DFT results

r²SCAN run on a-InGaZnO₄ at a low density of 5.53 g/cm³, 24 Zn atoms, defect-free quenched configuration #4 (remark: not checked against measurements; a learned potential made the glass) finished: initial-state Zn 1s core-level shift (CLS) from the mean binding energy of all Zn sites, averaged over the 22 with 4 O nearest neighbours = 0.04 eV